compound & symmetry & theory & remark & result \\
\hline
PrRhIn5 & P4/mmm & r²SCAN & - & average volume of praseodymium atoms by Bader partitioning 21.8 Å³; average volume of rhodium atoms by Bader partitioning 21.7 Å³; average volume of indium atoms by Bader partitioning 24.5 Å³ \\
Ca$_2$CrAl$_3$ & No. 194 & r²SCAN & - & shortest Cr–Al bond length 2.80 Å; shortest Ca–Al bond length 3.29 Å \\
Hg2GaBr & P21/m & r2SCAN+rVV10 & - & absolute value of the nuclear quadrupole coupling constant of bromine 15.2 MHz; highest-frequency Br NQR line 7.89 MHz \\
Na$_2$InCl$_5$ & No. 63 & r2SCAN+rVV10 & - & average volume per atom 27.7 Å3/atom \\
Sn$_3$PS$_4$F$_3$ & No. 146 & r2SCAN shifted to the HSE06 gap & - & refractive index n (λ → ∞) 2.13; optical dielectric constant 4.53; RI at 589 nm 2.24; static electronic birefringence 0.094; Δn at 589 nm 0.122; constringence 13 \\
Y$_3$RhCu$_3$ & No. 12 & r²SCAN & - & ρλ along the worst axis 28.4 ×10⁻¹⁶ Ω m² \\
Ba$_3$PdPt & No. 12 & r²SCAN & metallic, and in good metals electrons carry most of the heat & bulk/shear modulus ratio 2.20; v$_l$ 2.38 km/s; shear wave velocity 1.26 km/s; mean sound velocity v$_m$ 1.41 km/s; Debye temperature T$_D$ 124 K; minimal lattice thermal conductivity (k$_{min}$) 0.24 W/(m·K) \\
K3Sr2US6 & C2/m & r2SCAN+rVV10 & - & per-atom electron population of the occupied K(3p) states 6.0; barycentre of the filled part of the K 3p band referenced to the valence band edge E$_v$ -13.11 eV; per-atom electron population of the occupied U(6d) states 2.7; per-atom electron population of the occupied U(5f) states 2.8; barycentre of the filled part of the U 5f band referenced to the valence band edge E$_v$ -0.82 eV; per-atom electron population of the occupied S(3p) states 5.0 \\
KCa2Ta3O10 & P4/mmm & r²SCAN & - & electronic band gap at the r2SCAN level without SOC 2.74 eV \\
NiCu2Sn4 & C2/m & r²SCAN & - & imaginary part of the interband dielectric function at 3 eV 15; imaginary part of the interband dielectric function at 5 eV 6.7 \\
Tl$_4$Dy$_3$BiS$_8$ & No. 166 & r2SCAN+rVV10 & - & VB1–VB2 splitting 0.81 eV \\
NiSn2Te2F2 & P-4m2 & r²SCAN & - & σ$_{abs}$/V for a small spherical nanoparticle in water at λ = 400–700 nm 13 μm²/μm³; σ$_{abs}$/V for a small spherical nanoparticle in water at λ = 700–1350 nm 10 μm²/μm³ \\